* Al(CH3)2F* → Al(CH3)2* + F* on Al/Ni-terminated NiAl(110): RPBE//rev-vdW-DF2 (remark: this method puts whole depositions too far uphill) reaction energy (each species adsorbed separately) 0.50 eV
* the reaction CH3NC(CH3)NCH2* + O* → CH3NC(CH3)NCH* + OH* on Rh(111): RPBE//rev-vdW-DF2 (remark: not checked against measurements) reaction energy (each species adsorbed separately) 0.33 eV